Computed values

AlSb(100) [F-43m]/GaSb(100) [F-43m] interface, coincidence cell 2
functional: r2SCAN+rVV10
remark: this method missed its lab check
band offset CBM(AlSb) − CBM(GaSb): 0.50 eV
experiment: the interface of GaSb with AlSb: conduction band offset = 0.487 eV (AlSb's edge is the higher, 300 K)